1. non-crystalline HfO₂ with 6.7 surface OH groups per square nanometer, reaction Hf(NEtMe)4 → Hf(NEtMe)3* + NEtMe* (Hf(NEtMe)4 = tetrakis(ethylmethylamido)hafnium), 1.19 nm² periodic slab model: ωB97M-V//r2SCAN+rVV10 (remark: r2SCAN+rVV10 missed its lab check on barriers; crowded by its periodic images; includes a rearrangement of the surface; one patch of a glass that a learned potential made) Ea from the adsorbed state 1.25 eV